Calculations on TaNbPt2Zn8 (C2/m) with DFT (PBEsol) (remark: without LO-TO splitting) yield a highest Γ-point phonon frequency of 241 cm-1.
With M05-2X, we obtain for Ca4AsPO (I4mm) a calculated electronic band gap of 4.27 eV.
Calculations on PtNiNb (C2/c) (+4.5% equibiaxial strain in (001)) with DFT-LDA yield a DOS within ~0.2 eV of E_F of 0.736 states/eV per atom.
Calculations on GaSc4As5 (Imm2) with r2SCAN meta-GGA yield a mass density of 3.809 g/cm³, a mean nearest-neighbor separation of 2.572 Å, a lattice constant a of 4.193 Å, a cell parameter along the b axis of 21.40 Å, a lattice constant c of 6.065 Å and an avg. NN distance at the Sc site (4 neighbors) of 2.633 Å.
Calculations on Ag3Zn (I4/mmm) with r2SCAN meta-GGA yield a ρ_ab (phonon-limited, 300 K) of 4.177 micro-ohm cm, a phonon-induced electrical resistivity in the c direction at 300 K of 4.325 micro-ohm cm, a λ_e-ph of 0.299 and an electron mean free path at 300 K of 20.38 nm.
Calculations on SnCu3 (P6_3/mmc) with r2SCAN meta-GGA yield a lattice constant a of 5.537 Å, a lattice constant c of 4.238 Å, a mass density of 9.129 g/cm³, a mean nearest-neighbor separation of 2.610 Å, a minimum distance from Sn to its nearest neighbors of 2.724 Å and a longest Sn bond length in the first coordination shell of 2.771 Å. Experimentally, SnCu3 (phase not stated) has a density of 8.9 g/cm³ (298 K).
With HSE06 hybrid DFT, we obtain for Ga2Cu2La (I4/mmm) an atomic volume of 18.7 A^3/atom.
Calculations on B2 AlPd (Pm-3m) with DFT-LDA yield a DOS within ~0.4 eV of E_F of 0.309 states/eV per atom.
With DFT (PBEsol), we obtain for Zn6Se2Te3S (P1) (remark: doubtful) a total (electronic + ionic) dielectric constant of 11.1.
With MS-PBEl, we obtain for Ti2VSi2 (P4/mbm) a formation energy from the elements of -0.68 eV atom⁻¹.
Calculations on BiK3Se4 (C2/m) (at the lattice parameters of Ag3BiSe4) with DFT-LDA yield a DOS within ~0.2 eV of E_F of 0.885 states/eV per atom.
With SevenNet-0 (machine-learned potential), we obtain for GaZn2Ti3 (P4/mmm) (remark: without LO-TO splitting) a highest Γ-point phonon frequency of 227 cm-1.
With vdW-DF2, we obtain for Ca2InCuP2 (P-6m2) (remark: doubtful: it relaxed to a cell whose proportions differ from the given one's by over 8%) an atomic volume of 23.6 A^3/atom.
With DFT (PBEsol), we obtain for Ge5C (P2_1) (uniaxial [010] strain of +4.5%, laterally clamped) (remark: without LO-TO splitting) a highest Γ-point phonon frequency of 513 cm-1.
Calculations on Cu2PbO3 (Cmmm) with HSE06 hybrid DFT yield a min. optical phonon freq. at Γ (imag. as negative) of -132.4 cm-1.
With HSE06 hybrid DFT, we obtain for Ba2Te2SeS (P1) (+2.4% equibiaxial strain in (001)) a lattice constant a of 5.315 Å, a cell parameter along the b axis of 5.799 Å, a lattice constant c of 8.622 Å, a mass density of 4.694 g/cm³, a mean nearest-neighbor separation of 2.795 Å and a minimum distance from Ba to its nearest neighbors of 3.313 Å.
With PET-OMAD-S (machine-learned potential), we obtain for AlGa3P2Sb2 (Cmm2) (remark: without LO-TO splitting) a highest Γ-point phonon frequency of 386 cm-1.
Calculations on MoNb4 (I4/m) (+0.5% equibiaxial strain in (001)) with PET-OMAD-S (machine-learned potential) yield a total energy per atom referenced to zero strain of 0.666 meV per atom and a mean in-plane stress σ_∥ (positive = tensile) of 1.246 GPa.
With DFT-LDA, we obtain for AgCaTeI (R-3m) a m_h* (harmonic average over directions) of 0.455 m₀.
With PBEsol+DMFT, we obtain for Sn2Rh3Ca (P6mm) a largest persistent d-electron local moment in the paramagnet of 0.033 μB, a largest equal-time local magnetic moment of any d shell of 1.101 μB and a quasiparticle mass enhancement of 1.098.
With PET-OMat-S (machine-learned potential), we obtain for AgCu3Nb6 (Amm2) (-2.25% (010) biaxial strain, out-of-plane dimension fixed) (remark: without LO-TO splitting) a highest Γ-point phonon frequency of 256 cm-1.
Calculations on BiGaSr2O6 (C2/m) with DD-PBE0+SOC yield a calculated electronic band gap of 2.13 eV.
With PET-MAD-S 1.6 (machine-learned potential), we obtain for Ir3Zn (Cmmm) (remark: without LO-TO splitting) a highest Γ-point phonon frequency of 212 cm-1.
With DFT (PBEsol), we obtain for Zr2Hf2O (P4/mmm) a bulk modulus B of 141 GPa.
With HSE06+BSE, we obtain for Al3ScN4 (Amm2) a binding energy of the lowest zero-momentum exciton of 0.292 eV and a refractive index at 589 nm including excitonic effects of 2.370.
Calculations on NbTaAl2Se8 (Immm) with r2SCAN-L yield a formation energy from the elements of -0.72 eV atom⁻¹.
With PET-OMAD-S (machine-learned potential), we obtain for InSc2C (R3m) a min. optical phonon freq. at Γ (imag. as negative) of 71.98 cm-1.
With mBEEF, we obtain for Ba2Nb2O7 (C2/m) an atomic volume of 20.6 A^3/atom.
Calculations on HgGeF6 (R-3) with PET-MAD-S 1.6 (machine-learned potential) yield a bulk modulus B of 28 GPa.
With r2SCAN+rVV10+SOC, we obtain for CsBr3 (caesium tribromide) (R-3m) an atomic volume of 36.0 A^3/atom.
Calculations on Ca3BBiO3 (P63/mmc) with r2SCAN+D4 yield a min. optical phonon freq. at Γ (imag. as negative) of 57.59 cm-1, a mean electronic dielectric constant ε_∞ of 5.397, a static refractive index n(0) averaged over directions of 2.323 and a refractive index difference n_e − n_o of -0.139.
Calculations on ZrSi5N8 (R-3m) with DFT (PBEsol) yield a total (electronic + ionic) dielectric constant of 27.0.